Simulation summary

formula  space group  functional  formation energy [eV/atom]
Ag2CdGeS2Se2  Fmm2  DFT (r2SCAN)  -0.40
Sn₂BiScSr₂O₉  No. 65  MACE-MPA-0 (machine-learned potential)  -2.31
ScSiS3  R-3  SevenNet-0+D3(BJ) (machine-learned potential)  -1.39
SrMgGe4  P6/mmm  DFT (r2SCAN)  -0.18